compound, case, functional, remark, segregation energy from a substitutional site in bulk Si (negative if bound) [eV]
B substituting for Si at the Σ3 (112)[1-10] symmetric tilt grain boundary in diamond-cubic Si, "substituting on the most compressed Si site, charge 0, one solute atom per 1.45 nm²", DFT-r2SCAN, "not checked against measurements; its zero is rough, as the thin grains aren't like the bulk; a carrier is delocalized, so it depends on the cell's size", -0.21